DFT results

PbS₅Sn₄ [No. 166] by PBEsol (remark: without LO-TO splitting) -> highest Γ-point phonon frequency 230 1/cm
In₂SbTe₆Y [No. 6] by rVV10 -> min. optical phonon freq. at Γ (imag. as negative) 24.00 1/cm